Q: What does r²SCAN+SOC give for a neutral Pt vacancy defect (site 3 of 3) in tetragonal Ca2MgPt4Al3 (space group P-4m2) (40 atoms per supercell)?
A: The DOS near EF (about ±0.4 eV) is 0.399 states/eV per atom.

Q: What does HSE03 give for orthorhombic CoNiB (space group Fdd2)?
A: The DOS near EF (about ±0.4 eV) is 0.464 states/eV per atom.

Task: estimate the HSEsol result for cubic Ti6PtAu (space group Pm-3).
Answer: DOS near EF (about ±0.4 eV) 0.763 states/eV per atom

Q: What does r²SCAN+rVV10 give for Zn substituting for Al in YGaAl2 (space group P4/mmm) (1 in 16)?
A: The DOS near EF (about ±0.4 eV) is 0.308 states/eV per atom.

Q: What does SCAN give for hexagonal V2WB6 (space group P6/mmm)?
A: The DOS near EF (about ±0.4 eV) is 0.404 states/eV per atom.

Q: What does HSEsol give for TiV3C2P2 (space group P3m1)?
A: The DOS near EF (about ±0.4 eV) is 0.285 states/eV per atom.

Task: estimate the r²SCAN result for a neutral Mn vacancy defect (site 3 of 4) in trigonal Nb3WMn8 (space group P3m1) (36 atoms per supercell).
Answer: DOS near EF (about ±0.4 eV) 1.286 states/eV per atom

Task: estimate the SCAN+rVV10 result for a neutral Ti vacancy defect (site 3 of 5) in orthorhombic Ti12InSn3 (space group Pmmm) (32 atoms per supercell).
Answer: DOS near EF (about ±0.4 eV) 1.384 states/eV per atom

Q: What does PBEsol give for a neutral Ag vacancy defect (next to 2 Ag, 9 Al and 1 Cu) in orthorhombic Ag2CuAl4 (space group Imm2) (35 atoms per supercell)?
A: The DOS near EF (about ±0.4 eV) is 0.342 states/eV per atom.

Q: What does r²SCAN give for a substitutional Ge impurity at the Si site (3-fold site) in monoclinic Ca2RuSi2 (space group C2/m) (1 of 12 replaced)?
A: The DOS near EF (about ±0.4 eV) is 0.493 states/eV per atom.

Q: What does LDA give for a neutral Mg-on-Ag antisite in Mg4RhPd2Ag (space group R-3m) (32-atom cell)?
A: The DOS near EF (about ±0.4 eV) is 0.405 states/eV per atom.

Task: estimate the r²SCAN result for a substitutional Ni impurity at the Mn site in cubic Mn2ZnGa (space group Fm-3m) (1 of 16 replaced).
Answer: DOS near EF (about ±0.4 eV) 0.472 states/eV per atom, spin polarization near EF -31.81 %, total spin magnetic moment of the cell 52.6 μB and max. atomic spin moment ms 3.749 μB

Task: estimate the HISS result for a substitutional Zn impurity at the Ga site in tetragonal Mg5GaSn (space group P4/mmm) (1 of 8 replaced) (remark: doubtful).
Answer: DOS near EF (about ±0.4 eV) 0.218 states/eV per atom

Task: estimate the LDA result for Sb substituting for Y in YSi2 (space group P6/mmm) (1 in 8).
Answer: DOS near EF (about ±0.4 eV) 0.537 states/eV per atom

Task: estimate the r²SCAN result for Y substituting for In (site 1 of 2) in InSb-IV (space group Cmcm) (1 in 12).
Answer: DOS near EF (about ±0.4 eV) 0.341 states/eV per atom

Q: What does PBEsol give for a neutral C vacancy in V2CS (space group R-3m) (28-atom cell)?
A: The DOS near EF (about ±0.4 eV) is 0.727 states/eV per atom.

Task: estimate the r²SCAN result for a substitutional Sn impurity at the vanadium site (7-fold site) in tetragonal V5S4 (space group I4/m) (1 of 15 replaced).
Answer: DOS near EF (about ±0.4 eV) 0.663 states/eV per atom

Task: estimate the r²SCAN result for a neutral Pd-on-Fe antisite defect (next to 10 Ni and 2 Pt) in orthorhombic Fe3PtPdNi7 (space group Pmm2) (48 atoms per supercell).
Answer: DOS near EF (about ±0.4 eV) 0.637 states/eV per atom, spin polarization near EF -56.41 %, total spin magnetic moment of the cell 59.22 μB and max. atomic spin moment ms 3.344 μB

Task: estimate the r²SCAN+SOC result for a neutral Bi-on-As antisite in Sc4AsSb2Bi (space group P2/m) (32-atom cell).
Answer: DOS near EF (about ±0.4 eV) 0.185 states/eV per atom

Q: What does LDA give for a substitutional P impurity at the Ge site (site 2 of 6) in monoclinic Ge6Si5C (space group Pm) (1 of 12 replaced)?
A: The DOS near EF (about ±0.4 eV) is 0.147 states/eV per atom.

Task: estimate the LDA result for tetragonal Pt2AgS4 (space group I4_1/amd).
Answer: DOS near EF (about ±0.4 eV) 0.519 states/eV per atom

Task: estimate the HSE06 result for a substitutional Sc impurity at the Y site in hexagonal Mg3Y3CuZnAl (space group P-6) (1 of 9 replaced).
Answer: DOS near EF (about ±0.4 eV) 0.562 states/eV per atom

Task: estimate the vdW-DF3-opt2 result for cubic Zr3Sn (space group Pm-3m).
Answer: DOS near EF (about ±0.4 eV) 1.255 states/eV per atom

Task: estimate the GAM result for a substitutional Zn impurity at the Cu site in tetragonal Ir2PtCuAl8 (space group P422) (1 of 4 replaced).
Answer: DOS near EF (about ±0.4 eV) 0.418 states/eV per atom